At the r2SCAN+rVV10 level, a (31$\bar{2}$) slab of HfTi$_4$N$_4$ (space group No. 12) shows a surface energy of 1.90 J/m2.

According to r²SCAN, a (110) slab of rock-salt vanadium monohydride has a surface energy of 2.18 J/m2.

At the r²SCAN level, a (011)-oriented surface of monoclinic Mg2CdWO6 (space group P2_1, #4) shows a surface energy of 1.17 J/m2.

According to r²SCAN, a (001) slab of Ho$_2$Nb$_3$Si$_4$ (space group No. 14) has a surface energy of 2.18 J/m2.